cobalt platinum nickel silicide CoPtNi2Si4 in Pm, Ga_{Si} defect (site 2 of 4), Ga doping level: 6.25%
functional: GGA-PBEsol
mean density of states in a window of roughly ±0.4 eV centred on E_F: 0.298 states/eV per atom

tantalum niobium oxide TaNbO5 in C2/m
functional: GGA-PBE
remark: doubtful: it includes the strain energy of another functional's geometry
heat of formation: -2.7 eV per atom

RuCuAl2 intermetallic in P4/mmm, (110) slab, 8.5 Å thick
functional: DFT-LDA
mean nearest-neighbour distance: 2.516 Å
height difference between the highest and lowest nuclei in the film: 6.456 Å
closest atom–atom distance: 2.468 Å

strontium hafnium tin oxide Sr2HfSnO6 in I4/m
functional: GGA-PBE
calculated largest eigenvalue gap in the neighborhood of the Fermi level: 4.234 eV
calculated ε(lowest unoccupied) − ε(highest occupied): 4.234 eV

smithsonite (ZnCO3) in R-3c
functional: GGA-PBE
Γ-point frequency of the computational cell's topmost phonon branch: 1370 1/cm

InAl2BP4(11-20) surface in P3m1, 3.8 Å thick
functional: PBE0@PBE
VBM depth below vacuum: 5.9 eV

BaZrAl4SiGe3 in Pm
functional: MACE-MPA-0 (machine-learned potential)
bulk modulus K: 66 GPa

yttrium scandium gallium nitride Y3Sc2GaN6 in P2/m
functional: GGA-PBEsol
volume: 13 A^3/atom